Task: estimate the strained cells' levels (r2SCAN, without spin-orbit coupling) result for Ca2Pb in Pnma (temperature: 600, bands: hse06, carriers: electrons, doping: 19).
Answer: deformation potential Ξ of the conduction band 1.8 eV

Q: What does HSE06, harmonic give for Sr2Cu7O9 in P4_2/mmc (element: Sr)?
A: The HSE06 frequency of the softest zone-centre optic mode (negative when imaginary) is 75 cm^-1, the HSE06 hybrid-functional frequency of the top Gamma-point mode excluding the LO shift is 615 cm^-1, the HSE06 frequency of the lowest cell-doubling zone-boundary mode (imaginary modes shown as negative) is 32 cm^-1, the minimum phonon frequency ω_min from the HSE06 hybrid functional (negative if imaginary, otherwise 0) is 0 cm^-1, the phonon ω_max (HSE06) is 626 cm^-1 and the average vibrational frequency calculated with the HSE06 hybrid functional is 313 cm^-1.

Q: What does DFT-r2SCAN give for ZnGeTeO6 in P312?
A: The κL along a at 300 K (BTE, r2SCAN) is 8.93 W/(m K), the lattice thermal conductivity along the b axis at 300 K (BTE, r2SCAN) is 8.93 W/(m K), the lattice thermal conductivity along the c axis at 300 K (BTE, r2SCAN) is 5.48 W/(m K), the phonon MFP at 50% of cumulative κL at 300 K from the Boltzmann transport equation with r2SCAN is 26.8 nm, the isotopically pure average lattice thermal conductivity at 300 K (r2SCAN, BTE) is 7.92 W/(m K) and the Γ_4ph/Γ_total of heat-carrying phonons at 300 K (r2SCAN, BTE) is 12.9 %.

Task: estimate the DFT-HSE06 result for HgBe2Te3 in Imm2 (carriers: holes).
Answer: min[E_VB1(k) − E_VB2(k)] for the top two valence bands near the VBM (HSE06) 0.19 eV

Q: What does DFT-PBEsol give for FeCo2Ni in P4/mmm?
A: The ρph(300 K) along the most conductive axis is 2.14 μΩ·cm, the mean spin polarisation of the phonon-limited current is 89 %, the abs(mean current spin polarization), e–ph scattering only is 89 % and the max. current spin polarization P_max over all directions (e–ph scattering only) is 89 %.

Q: What does r2SCAN+U give for Cd3MnO4 in I4/mmm?
A: The theoretical smallest direct band-gap energy Eg,dir is 0.22 eV.

Q: What does DFT-r2SCAN give for TiNi8Ga3 in Pm?
A: The total magnetic moment per atom is 0.00 μ_B/atom.

Task: estimate the DFT-r2SCAN result for Sr6Sn2NH in Fm-3m.
Answer: K0 36 GPa

Task: estimate the DFT-r2SCAN result for V2TcC in R-3m.
Answer: volumetric mass density 7.66 g/cm3, decomposition energy (negative if stable) 126 meV/atom, cohesive energy (E_coh) 6.22 eV per atom and electronic density of states at the Fermi level N(EF) 0.65 per eV per atom

Q: What does DFT-r2SCAN give for NbCuGa2 in P4/mmm?
A: The modulus of rigidity is 85 GPa and the Young's modulus of elasticity is 215 GPa.

Task: estimate the DFT-r2SCAN result for YPb3 in Pm-3m.
Answer: modulus of rigidity 8 GPa and Young's modulus of elasticity 23 GPa

Q: What does Boltzmann equation in PET-MAD, on a structure that the potential relaxed and DFT didn't give for NaNi3CoO8 in R-3m (temperature: 300)?
A: The average lattice thermal conductivity at 300 K from the Boltzmann transport equation with a machine-learned potential is 25.76 W/(m K), the lattice thermal conductivity along the most conductive direction at 300 K from the Boltzmann transport equation with a machine-learned potential is 27.36 W/(m K), the MLIP-BTE phonon thermal conductivity at 300 K, minimised over all directions is 22.57 W/(m K), the ratio of maximum to minimum directional lattice thermal conductivity at 300 K from the Boltzmann transport equation with a machine learning interatomic potential is 1.21, the MLIP-BTE average κ_lat at 300 K with no isotope scattering is 26.35 W/(m K) and the mean frequency-normalised phonon linewidth at 300 K from MLIP-based Boltzmann transport is 0.57 %.

Q: What does strained cells' levels (r2SCAN, without spin-orbit coupling) give for CsIr5S8 in C2/m (temperature: 600, bands: hse06, carriers: holes, doping: 19)?
A: The valence-band deformation potential is 1.1 eV.

Q: What does r2SCAN+rVV10 give for LiBa3Zn2Si3 in P-62m?
A: The total magnetic moment per atom is 0.00 μ_B/atom.

Q: What does Boltzmann equation in PET-MAD, on a structure that the potential relaxed and DFT didn't give for Cu6HfWTe8 in F-43m (temperature: 300)?
A: The average lattice thermal conductivity at 300 K from the Boltzmann transport equation with a machine-learned potential is 4.04 W/(m K), the lattice thermal conductivity along the most conductive direction at 300 K from the Boltzmann transport equation with a machine-learned potential is 4.04 W/(m K), the MLIP-BTE phonon thermal conductivity at 300 K, minimised over all directions is 4.04 W/(m K), the ratio of maximum to minimum directional lattice thermal conductivity at 300 K from the Boltzmann transport equation with a machine learning interatomic potential is 1.00, the MLIP-BTE average κ_lat at 300 K with no isotope scattering is 4.08 W/(m K) and the mean frequency-normalised phonon linewidth at 300 K from MLIP-based Boltzmann transport is 1.46 %.

Task: estimate the DFT-PBEsol result for Nb2GaC MAX phase in P63/mmc.
Answer: modulus of rigidity 115 GPa and Young's modulus of elasticity 287 GPa

Task: estimate the Boltzmann equation in r2SCAN+rVV10 result for ordered Cs1.5Rb0.5PbGe in C2 (temperature: 300).
Answer: direction-averaged lattice thermal conductivity κL at 300 K from dispersion-corrected r2SCAN 0.18 W/(m K), lattice thermal conductivity along the least conductive direction at 300 K (BTE, r2SCAN) 0.16 W/(m K), ratio of maximum to minimum directional lattice thermal conductivity at 300 K from the Boltzmann transport equation with the r2SCAN functional 1.26, mean relative phonon linewidth at 300 K (BTE, r2SCAN) 7.61 % and Wigner coherence term as a fraction of the total lattice thermal conductivity at 300 K (r2SCAN, Boltzmann transport) 53.20 %

Q: What does strained cells' levels (r2SCAN, without spin-orbit coupling) give for Cu4MgNb2Te8 in I-4m2 (temperature: 600, bands: hse06, carriers: holes, doping: 19)?
A: The valence-band deformation potential is 1.4 eV.

Q: What does DFT-r2SCAN give for NaPtRhO4 in Imma?
A: The cell volume per atom is 12.3 Å3/atom.

Task: estimate the r2SCAN+rVV10 result for AlSb in Pm-3n.
Answer: ΔEf -0.01 eV per atom
In the lab, AlSb (zincblende, F-43m) shows a formation enthalpy of -50.2 kJ/mol, or -0.26 eV/atom (300 K).

Task: estimate the DFT-HSE06 result for BaOsIrB2 in Fdd2.
Answer: theoretical E_gap 0.00 eV

Q: What does r2SCAN+rVV10 give for CsTi3Te3 in P6_3/m?
A: The volumetric mass density is 5.07 g/cm3, the decomposition energy (negative if stable) is -25 meV/atom, the cohesive energy (E_coh) is 4.23 eV per atom and the electronic density of states at the Fermi level N(EF) is 0.30 per eV per atom.

Q: What does DFT-r2SCAN give for Ba3InAsP2 in Cmce?
A: The cell volume per atom is 33.4 Å3/atom.

Task: estimate the DFT-r2SCAN result for the (21-1) surface of YZr2TaO8 in P2/c.
Answer: surface energy γ 0.88 J m⁻²

Task: estimate the r2SCAN+rVV10 result for TlPb4LaSe6 in I41/amd.
Answer: total magnetic moment per atom 0.00 μ_B/atom

Q: What does r2SCAN, from the Fermi surface give for CaCu4N2 in P4_2/mnm?
A: The mean plasma frequency is 2.87 eV.

Task: estimate the DFT-r2SCAN result for Pb4Hf3TiO12 in Pc.
Answer: volumetric mass density 9.54 g/cm3 and cohesive energy (E_coh) 6.16 eV per atom

Task: estimate the r2SCAN+rVV10 result for Ba2ZnSbO6 in Fm-3m.
Answer: total magnetic moment per atom 0.10 μ_B/atom

Task: estimate the DFT-r2SCAN result for Mo2Ir3B5 in Imm2.
Answer: total magnetic moment per atom 0.00 μ_B/atom

Task: estimate the DFT-HSE06 result for Ba2RuO5 in I4mm.
Answer: theoretical smallest direct band-gap energy Eg,dir 2.30 eV

Q: What does G0W0 from r2SCAN give for HgIn2Se2 in P-6m2 (start: r²SCAN)?
A: The minimum direct gap from r²SCAN-based G₀W₀ is 1.63 eV and the difference between the direct and fundamental band gaps (G0W0 from r2SCAN) is 0.00 eV.

Q: What does r2SCAN with independent particles and HSE06's gap, at 589 nm give for ordered Cu2MgHf0.5Ti0.5O4 in C2 (gap: HSE06, wavelength: 589, thickness: 500)?
A: The refractive index at 589 nm (for photon energies below the direct gap) is 2.41 and the optical birefringence at λ = 589 nm (provided ħω is below the direct bandgap) is 0.149.